Simulation summary

[r2SCAN meta-GGA] N on O's site in amorphous InGaZnO4 of low density (5.24 g/cm³) (remark: a learned potential made the glass; not checked against measurements, and a related check on crystals missed): width (standard deviation) of the distribution over sites of V_O filling energies (from half a molecule of N2, charge going from 0 to -1, EF = E_CBM) = 0.51 eV, width (standard deviation) of the distribution over sites of V_O filling energies (from half a molecule of N2, charge going from +2 to -1, EF = E_CBM) = 0.56 eV
[HISS] N dopant at the O site of amorphous In-Zn-O with cation ratio In:Zn = 1:1 (remark: a learned potential made the glass; not checked against measurements, and a related check on crystals missed): width (standard deviation) of the distribution over sites of V_O filling energies (from half a molecule of N2, charge going from 0 to -1, EF = E_CBM) = 0.41 eV, width (standard deviation) of the distribution over sites of V_O filling energies (from half a molecule of N2, charge going from +2 to -1, EF = E_CBM) = 0.64 eV
[HISS] chlorine substituting for oxygen in amorphous indium gallium zinc oxide (In:Ga:Zn = 1:1:4) (remark: a learned potential made the glass; not checked against measurements; the sites that gave a value needn't be typical): width (standard deviation) of the distribution over sites of V_O filling energies (from half a molecule of Cl2, charge going from 0 to +1, EF = E_CBM) = 0.18 eV, width (standard deviation) of the distribution over sites of V_O filling energies (from half a molecule of Cl2, charge going from +2 to +1, EF = E_CBM) = 0.23 eV
[HISS] chlorine substituting for oxygen in amorphous indium gallium zinc oxide (In:Ga:Zn = 5:1:3) (remark: a learned potential made the glass; not checked against measurements; the sites that gave a value needn't be typical): width (standard deviation) of the distribution over sites of V_O filling energies (from half a molecule of Cl2, charge going from 0 to +1, EF = E_CBM) = 0.56 eV, width (standard deviation) of the distribution over sites of V_O filling energies (from half a molecule of Cl2, charge going from +2 to +1, EF = E_CBM) = 1.02 eV
[DD-PBE0] N on O's site in amorphous In-Ga-Zn oxide (In:Ga:Zn = 4:2:3) (remark: a learned potential made the glass; not checked against measurements, and a related check on crystals missed): width (standard deviation) of the distribution over sites of V_O filling energies (from half a molecule of N2, charge going from 0 to -1, EF = E_CBM) = 0.68 eV
[HISS] chlorine substituting for oxygen in amorphous indium gallium zinc oxide (In:Ga:Zn = 4:1:1) (remark: a learned potential made the glass; not checked against measurements; the sites that gave a value needn't be typical): width (standard deviation) of the distribution over sites of V_O filling energies (from half a molecule of Cl2, charge going from +2 to +1, EF = E_CBM) = 0.76 eV
[HSE06 (relaxed in HSE06)] nitrogen substituting for oxygen in amorphous indium gallium zinc oxide (In:Ga:Zn = 3:1:1) (remark: a learned potential made the glass; not checked against measurements, and a related check on crystals missed; the sites that gave a value needn't be typical): width (standard deviation) of the distribution over sites of V_O filling energies (from half a molecule of N2, charge going from +2 to -1, EF = E_CBM) = 1.00 eV
[DD-PBE0] nitrogen substituting for oxygen in amorphous indium gallium zinc oxide (In:Ga:Zn = 1:4:1) (remark: a learned potential made the glass; not checked against measurements, and a related check on crystals missed): width (standard deviation) of the distribution over sites of V_O filling energies (from half a molecule of N2, charge going from 0 to -1, EF = E_CBM) = 0.56 eV, width (standard deviation) of the distribution over sites of V_O filling energies (from half a molecule of N2, charge going from +2 to -1, EF = E_CBM) = 0.77 eV
[DD-PBE0] fluorine substituting for oxygen in amorphous indium gallium zinc oxide (In:Ga:Zn = 10:1:1) (remark: a learned potential made the glass; not checked against measurements; the sites that gave a value needn't be typical): width (standard deviation) of the distribution over sites of V_O filling energies (from half a molecule of F2, charge going from 0 to +1, EF = E_CBM) = 0.49 eV
[HSE06 hybrid DFT] F dopant at the O site of amorphous In-Ga-O with cation ratio In:Ga = 1:2 (remark: a learned potential made the glass; not checked against measurements): width (standard deviation) of the distribution over sites of V_O filling energies (from half a molecule of F2, charge going from 0 to +1, EF = E_CBM) = 0.50 eV, width (standard deviation) of the distribution over sites of V_O filling energies (from half a molecule of F2, charge going from +2 to +1, EF = E_CBM) = 0.67 eV
[DD-PBE0] N on O's site in amorphous In-Zn oxide (In:Zn = 1:5) (remark: a learned potential made the glass; not checked against measurements, and a related check on crystals missed; the sites that gave a value needn't be typical): width (standard deviation) of the distribution over sites of V_O filling energies (from half a molecule of N2, charge going from 0 to -1, EF = E_CBM) = 0.39 eV, width (standard deviation) of the distribution over sites of V_O filling energies (from half a molecule of N2, charge going from +2 to -1, EF = E_CBM) = 0.72 eV
[HSE06 (relaxed in HSE06)] chlorine substituting for oxygen in amorphous indium gallium zinc oxide (In:Ga:Zn = 1:1:2) (remark: a learned potential made the glass; not checked against measurements): width (standard deviation) of the distribution over sites of V_O filling energies (from half a molecule of Cl2, charge going from +2 to +1, EF = E_CBM) = 0.67 eV
[HSE06 hybrid DFT] Cl on O's site in amorphous In-Ga oxide (In:Ga = 2:1) (remark: a learned potential made the glass; not checked against measurements; only 4 of 8 sites gave a value; the sites that gave a value needn't be typical): width (standard deviation) of the distribution over sites of V_O filling energies (from half a molecule of Cl2, charge going from 0 to +1, EF = E_CBM) = 0.64 eV, width (standard deviation) of the distribution over sites of V_O filling energies (from half a molecule of Cl2, charge going from +2 to +1, EF = E_CBM) = 0.22 eV
[DD-PBE0] F dopant at the O site of amorphous In-Ga-O with cation ratio In:Ga = 3:1 (remark: a learned potential made the glass; not checked against measurements): width (standard deviation) of the distribution over sites of V_O filling energies (from half a molecule of F2, charge going from +2 to +1, EF = E_CBM) = 0.43 eV
[HISS] N_O defect in amorphous In2O3 (remark: a learned potential made the glass; not checked against measurements, and a related check on crystals missed; the sites that gave a value needn't be typical): width (standard deviation) of the distribution over sites of V_O filling energies (from half a molecule of N2, charge going from 0 to -1, EF = E_CBM) = 0.42 eV, width (standard deviation) of the distribution over sites of V_O filling energies (from half a molecule of N2, charge going from +2 to -1, EF = E_CBM) = 0.82 eV
[HISS] N dopant at the O site of amorphous Ga-Zn-O with cation ratio Ga:Zn = 1:5 (remark: a learned potential made the glass; not checked against measurements, and a related check on crystals missed): width (standard deviation) of the distribution over sites of V_O filling energies (from half a molecule of N2, charge going from 0 to -1, EF = E_CBM) = 0.53 eV, width (standard deviation) of the distribution over sites of V_O filling energies (from half a molecule of N2, charge going from +2 to -1, EF = E_CBM) = 0.95 eV
[HSE06 (relaxed in HSE06)] chlorine substituting for oxygen in amorphous indium gallium zinc oxide (In:Ga:Zn = 3:2:1) (remark: a learned potential made the glass; not checked against measurements): width (standard deviation) of the distribution over sites of V_O filling energies (from half a molecule of Cl2, charge going from 0 to +1, EF = E_CBM) = 0.69 eV, width (standard deviation) of the distribution over sites of V_O filling energies (from half a molecule of Cl2, charge going from +2 to +1, EF = E_CBM) = 0.61 eV
[r2SCAN meta-GGA] F dopant at the O site of amorphous In-Zn-O with cation ratio In:Zn = 1:3 (remark: a learned potential made the glass; not checked against measurements; the sites that gave a value needn't be typical): width (standard deviation) of the distribution over sites of V_O filling energies (from half a molecule of F2, charge going from 0 to +1, EF = E_CBM) = 0.31 eV, width (standard deviation) of the distribution over sites of V_O filling energies (from half a molecule of F2, charge going from +2 to +1, EF = E_CBM) = 0.39 eV
[HSE06 (relaxed in HSE06)] chlorine substituting for oxygen in amorphous indium gallium zinc oxide (In:Ga:Zn = 2:3:1) (remark: a learned potential made the glass; not checked against measurements; the sites that gave a value needn't be typical): width (standard deviation) of the distribution over sites of V_O filling energies (from half a molecule of Cl2, charge going from 0 to +1, EF = E_CBM) = 0.63 eV, width (standard deviation) of the distribution over sites of V_O filling energies (from half a molecule of Cl2, charge going from +2 to +1, EF = E_CBM) = 0.57 eV
[HISS] fluorine substituting for oxygen in amorphous indium gallium zinc oxide (In:Ga:Zn = 2:1:2) (remark: a learned potential made the glass; not checked against measurements): width (standard deviation) of the distribution over sites of V_O filling energies (from half a molecule of F2, charge going from +2 to +1, EF = E_CBM) = 0.62 eV
[r2SCAN meta-GGA] Cl on O's site in amorphous In-Zn oxide (In:Zn = 1:2) (remark: a learned potential made the glass; not checked against measurements; the sites that gave a value needn't be typical): width (standard deviation) of the distribution over sites of V_O filling energies (from half a molecule of Cl2, charge going from 0 to +1, EF = E_CBM) = 0.50 eV, width (standard deviation) of the distribution over sites of V_O filling energies (from half a molecule of Cl2, charge going from +2 to +1, EF = E_CBM) = 0.66 eV
[DD-PBE0] fluorine substituting for oxygen in amorphous indium gallium zinc oxide (In:Ga:Zn = 1:2:1) (remark: a learned potential made the glass; not checked against measurements; the sites that gave a value needn't be typical): width (standard deviation) of the distribution over sites of V_O filling energies (from half a molecule of F2, charge going from 0 to +1, EF = E_CBM) = 0.43 eV, width (standard deviation) of the distribution over sites of V_O filling energies (from half a molecule of F2, charge going from +2 to +1, EF = E_CBM) = 0.44 eV